Calculated properties

[HSE06 on r²SCAN geometries] amorphous In-Ga oxide (In:Ga = 1:1), Ga atom (neighbours O at 1.84, 1.84 and 1.91 Å; H at 1.61 Å; nearest metal Ga at 3.20 Å; 1.61 Å from the defect) at an O vacancy holding one H (charge 0; as H on metal; the missing O was bonded to 1 In and 2 Ga; nearest metals Ga at 1.8 Å, In at 2.1 Å, Ga at 2.8 Å, In at 3.5 Å and Ga at 3.7 Å) (remark: a learned potential made the glass; it may ionize in a larger cell; this form is never the stable one in HSE06): s-like net spin within the atom's PAW radius = 0.002 electrons, p spin population ρp inside the atom's PAW sphere = 0.007 electrons, nd↑ − nd↓ in the atom's PAW sphere = 0.000 electrons
[LAK on r²SCAN geometries] Ga-Zn-O in the amorphous phase (Ga:Zn at. ratio 1:2), Zn atom (neighbours O at 1.94, 1.97, 1.99 and 2.02 Å; nearest metal Zn at 2.72 Å; 4.17 Å from the defect) at an O vacancy with one H 2.1 Å away (charge 0; as H on metal; the missing O was bonded to 1 Ga and 3 Zn; the metals nearest to the vacant site are Ga at 1.7 Å, Zn at 2.1 Å, Zn at 2.4 Å, Zn at 2.4 Å and Zn at 3.3 Å) (remark: a learned potential made the glass; it may ionize in a larger cell; this form is never the stable one in HSE06): s-like net spin within the atom's PAW radius = 0.006 electrons, p spin population ρp inside the atom's PAW sphere = 0.004 electrons, nd↑ − nd↓ in the atom's PAW sphere = 0.001 electrons
[LAK on r²SCAN geometries] amorphous 2:3:1 indium-gallium-zinc oxide, Ga atom (neighbours O at 1.81, 1.85 and 1.92 Å; nearest metal Zn at 3.00 Å; 2.37 Å from the defect) with the most spin in its sphere at an O vacancy holding one H (charge 0; as H on metal; the missing O was bonded to 1 In and 2 Ga; nearest metals Ga at 1.7 Å, In at 2.2 Å, Ga at 2.4 Å, Ga at 3.4 Å and Ga at 3.8 Å) (remark: a learned potential made the glass; this form is never the stable one in HSE06): s-like net spin within the atom's PAW radius = 0.090 electrons, p spin population ρp inside the atom's PAW sphere = 0.097 electrons, nd↑ − nd↓ in the atom's PAW sphere = 0.010 electrons
[r2SCAN] amorphous In-Ga-Zn oxide (In:Ga:Zn = 1:3:6), Ga atom (neighbours O at 1.80, 1.86 and 1.87 Å; nearest metal Zn at 2.62 Å; 2.28 Å from the defect) with the most spin in its sphere at an O vacancy holding one H (charge 0; as H on metal; the missing O was bonded to 2 Ga and 2 Zn; nearest metals Zn at 2.0 Å, Zn at 2.1 Å, Ga at 2.1 Å, Ga at 2.3 Å and Zn at 3.1 Å) (remark: a learned potential made the glass; this form is never the stable one in HSE06): s-like net spin within the atom's PAW radius = 0.070 electrons, p spin population ρp inside the atom's PAW sphere = 0.101 electrons, nd↑ − nd↓ in the atom's PAW sphere = 0.012 electrons
[LAK on r²SCAN geometries] a-InGaZnO4 (cooling rate 270 K/ps), Zn atom (neighbours O at 1.93, 1.94 and 2.01 Å; nearest metal Ga at 2.71 Å; 2.25 Å from the defect) at an O vacancy holding one H (charge 0; as H on metal; the missing O was bonded to 1 In, 1 Ga and 1 Zn; nearest metals Ga at 1.3 Å, Zn at 2.2 Å, In at 2.3 Å, In at 3.1 Å and Ga at 3.5 Å) (remark: a learned potential made the glass; it may ionize in a larger cell; this form is never the stable one in HSE06): s-like net spin within the atom's PAW radius = 0.025 electrons, p spin population ρp inside the atom's PAW sphere = 0.037 electrons, nd↑ − nd↓ in the atom's PAW sphere = 0.019 electrons
[r2SCAN] amorphous 1:4:1 indium-gallium-zinc oxide, Ga atom (neighbours O at 1.81, 1.86, 1.86 and 1.88 Å; nearest metal Ga at 3.00 Å; 4.4 Å from the defect) at an O vacancy (charge +1; the missing O was bonded to 2 Ga and 1 Zn; nearest metals Ga at 1.7 Å, Ga at 2.5 Å, Zn at 2.6 Å, Ga at 2.9 Å and Ga at 3.5 Å) (remark: a learned potential made the glass; it may ionize in a larger cell; this form is never the stable one in HSE06): s-like net spin within the atom's PAW radius = 0.010 electrons, p spin population ρp inside the atom's PAW sphere = 0.007 electrons, nd↑ − nd↓ in the atom's PAW sphere = 0.001 electrons
[r2SCAN] In-Ga-O in the amorphous phase (In:Ga at. ratio 1:2), O atom (neighbours Ga at 1.87 Å (which has 4 O), Ga at 1.89 Å (3 O), Ga at 1.92 Å (5 O); 3.05 Å from the defect) at an O vacancy with one H 2.5 Å away (charge 0; as H on metal; the missing O was bonded to 1 In and 3 Ga; the metals nearest to the vacant site are Ga at 1.8 Å, Ga at 2.0 Å, Ga at 2.3 Å, In at 2.6 Å and Ga at 3.2 Å) (remark: a learned potential made the glass; this form is never the stable one in HSE06): s-like net spin within the atom's PAW radius = 0.005 electrons, p spin population ρp inside the atom's PAW sphere = 0.040 electrons
[LAK on r²SCAN geometries] amorphous 4:2:3 indium-gallium-zinc oxide, In atom (neighbours O at 2.06, 2.07, 2.11, 2.11 and 2.45 Å; nearest metal Zn at 3.19 Å; 5.25 Å from the defect) at an O vacancy holding one H (charge 0; as H on metal; the missing O was bonded to 3 In and 1 Zn; nearest metals In at 1.9 Å, In at 2.4 Å, Zn at 2.5 Å, In at 2.6 Å and Zn at 3.6 Å) (remark: a learned potential made the glass; it may ionize in a larger cell; this form is never the stable one in HSE06): s-like net spin within the atom's PAW radius = 0.006 electrons, p spin population ρp inside the atom's PAW sphere = 0.003 electrons, nd↑ − nd↓ in the atom's PAW sphere = 0.000 electrons
[LAK on r²SCAN geometries] Ga-Zn-O in the amorphous phase (Ga:Zn at. ratio 2:1), H atom (neighbours Ga at 1.63 Å (which has 3 O), Zn at 1.87 Å (3 O); nearest O at 2.77 and 2.81 Å) at an O vacancy holding one H (charge 0; as H on metal; the missing O was bonded to 2 Ga and 1 Zn; nearest metals Zn at 1.7 Å, Ga at 1.8 Å, Ga at 2.2 Å, Zn at 3.8 Å and Zn at 3.8 Å) (remark: a learned potential made the glass; the structure isn't a minimum in HSE06; it may ionize in a larger cell; this form is never the stable one in HSE06): s-like net spin within the atom's PAW radius = 0.009 electrons
[HSE06 on r²SCAN geometries] amorphous Ga-Zn oxide (Ga:Zn = 1:5), Zn atom (neighbours O at 1.94, 1.95 and 1.96 Å; nearest metal Zn at 2.51 Å; 2.25 Å from the defect) with the most spin in its sphere at an O vacancy holding one H (charge 0; as H on metal; the missing O was bonded to 5 Zn; nearest metals Zn at 2.0 Å, Zn at 2.2 Å, Zn at 2.2 Å, Zn at 2.4 Å and Zn at 2.5 Å) (remark: a learned potential made the glass; it may ionize in a larger cell; this form is never the stable one in HSE06): s-like net spin within the atom's PAW radius = 0.078 electrons, p spin population ρp inside the atom's PAW sphere = 0.061 electrons, nd↑ − nd↓ in the atom's PAW sphere = 0.009 electrons
[r2SCAN] amorphous 1:2:1 indium-gallium-zinc oxide, O atom (neighbours Ga at 1.93 Å (which has 4 O), Ga at 1.97 Å (4 O), In at 2.34 Å (5 O), In at 2.36 Å (6 O); 3.12 Å from the defect) at an O vacancy holding one H (charge 0; as H on metal; the missing O was bonded to 1 In, 1 Ga and 1 Zn; nearest metals Zn at 1.7 Å, Ga at 2.0 Å, In at 2.6 Å, Ga at 3.1 Å and Ga at 3.3 Å) (remark: a learned potential made the glass; it may ionize in a larger cell; this form is never the stable one in HSE06): s-like net spin within the atom's PAW radius = 0.005 electrons, p spin population ρp inside the atom's PAW sphere = 0.037 electrons
[LAK on r²SCAN geometries] amorphous In-Ga oxide (In:Ga = 1:5), Ga atom (neighbours O at 1.85, 1.87, 1.88 and 1.88 Å; nearest metal Ga at 2.98 Å; 5.17 Å from the defect) at an O vacancy with one H 2.8 Å away (charge 0; as H on metal; the missing O was bonded to 1 In and 2 Ga; the metals nearest to the vacant site are Ga at 2.1 Å, In at 2.2 Å, Ga at 2.6 Å, In at 2.8 Å and Ga at 3.2 Å) (remark: a learned potential made the glass; this form is never the stable one in HSE06): s-like net spin within the atom's PAW radius = 0.003 electrons, p spin population ρp inside the atom's PAW sphere = 0.002 electrons, nd↑ − nd↓ in the atom's PAW sphere = 0.001 electrons